First-principles data

C16H24N6O22 (P-1) by r2SCAN+rVV10 => mean Bader basin volume (C) 6.2 Å³, mean Bader basin volume (H) 1.7 Å³, mean Bader basin volume (O) 16.5 Å³, mean Bader basin volume (N) 13.2 Å³